[r2SCAN meta-GGA] ScHfNi2Sn2 (P3m1): calculated band-gap energy (incl. SOC) = 0.00 eV
[r2SCAN meta-GGA] BaBiO3 (R-3): calculated band-gap energy (incl. SOC) = 0.00 eV
[HSE06 hybrid DFT] Y3BiSb2 (Immm): calculated band-gap energy (incl. SOC) = 0.00 eV
[HSE06 hybrid DFT] YScCTe (P-6m2): calculated band-gap energy (incl. SOC) = 0.00 eV
[HSE06 hybrid DFT] CsZn4Sb3 (P4/mmm): calculated band-gap energy (incl. SOC) = 0.00 eV
[r2SCAN meta-GGA] Ni4IrSn (C2/m): calculated band-gap energy (incl. SOC) = 0.00 eV
[r2SCAN meta-GGA] Pd5Sb (C2/m): calculated band-gap energy (incl. SOC) = 0.00 eV
[r2SCAN meta-GGA] PrZnSn (P6_3/mmc) (remark: 4f levels left out): calculated band-gap energy (incl. SOC) = 0.00 eV
[HSE06 hybrid DFT] BaSc2Sb2O (P4/mmm): calculated band-gap energy (incl. SOC) = 0.00 eV
[r2SCAN meta-GGA] Sc6As2Te3S (C2/m): calculated band-gap energy (incl. SOC) = 0.00 eV
[r2SCAN meta-GGA] CaPd3Au (Imma): calculated band-gap energy (incl. SOC) = 0.00 eV
[HSE06 hybrid DFT] BiPd2Te2 (P63/mmc): calculated band-gap energy (incl. SOC) = 0.00 eV
[r2SCAN meta-GGA] Ba2Au7As (P-4m2): calculated band-gap energy (incl. SOC) = 0.00 eV
[HSE06 hybrid DFT] Y5GaTe5 (C2/m): calculated band-gap energy (incl. SOC) = 0.00 eV
[r²SCAN+rVV10] CoTaSe4 (Pmn2_1): calculated band-gap energy (incl. SOC) = 0.00 eV
[HSE06 hybrid DFT] Ta3CS3 (P2_1/m): calculated band-gap energy (incl. SOC) = 0.00 eV